Calculated properties

formula & symmetry & system & functional & remark & result \\
\hline
Ba4Sr2O5N & P1 & middle pair & PBEsol & - & M$_{tot}$ per cell 2 μ_B; maximum atom-resolved spin moment 0.823 μ_B \\
trigonal C3 Hf1 Nb2 & No. 164 & Mo$_{Nb}$ defect, 1 in 8 & HSE06 & - & density of states N(E) averaged over approximately E$_F$ ± 0.4 eV 0.214 states/eV per atom \\
TaNb2Ru5 & Pbam & W substituting for Ta, 1 in 4 & HSE06 & - & density of states N(E) averaged over approximately E$_F$ ± 0.4 eV 0.324 states/eV per atom \\
hexagonal C1 N4 Ta3 V2 & No. 187 & Zr$_{Ta}$ defect (site 1 of 2), 1 in 12 & BEEF-vdW & doubtful: it includes the strain energy of another functional's geometry & substitution energy E$_{sub}$ 0.19 eV \\